DFT results

When a (010) slab of PtNiGeSi (roughly 12 Å in thickness, outermost Pt sites occupied by Ru) is calculated with WC, the calculated band gap is 0.0 eV. When a (110)-oriented surface of zinc-blende CdSe (4.4 Å thick film) is calculated with r2SCAN, the mean distance to the nearest neighbour is 2.575 Å, the distance between the film's outermost nuclei is 2.586 Å and the shortest distance between two atoms is 2.575 Å. When RbO3 [I4/mcm] is calculated with PBE, the volume is 20 Å³ per atom. We ran rev-vdW-DF2 on Li5NCl2 [P2/m] (remark: doubtful: it includes the strain energy of another functional's geometry) and found that its formation energy is -1.2 eV per atom.